{"compound": "bare Ru(0001) surface against a hydroxylated ZrO2(-111) surface of the monoclinic phase, with 4.5 bridging OH per nm²", "system": "initial uptake of tricarbonyl(trimethylenemethane)ruthenium after the inhibitor acetic acid (100 Pa; a layer with a one-molecule gap in each cell wherever it stays), precursor partial pressure 10 Pa", "method": "transition-state theory on optB88-vdW//r2SCAN+rVV10 (no better than guessing on published processes)", "remark": "r2SCAN+rVV10 missed its lab check on sticking probabilities; first steps on ideal surfaces, not a film's selectivity; this approach missed its lab check on selectivity; uptake on Ru(0001) is rough; uptake on ZrO2 may be too low", "decadic logarithm of the uptake rate ratio r(Ru(0001))/r(ZrO2) at 150 °C": -9.9, "decadic logarithm of the uptake rate ratio r(Ru(0001))/r(ZrO2) at 250 °C": -8.4, "decadic logarithm of the uptake rate ratio r(Ru(0001))/r(ZrO2) at 350 °C": -7.2}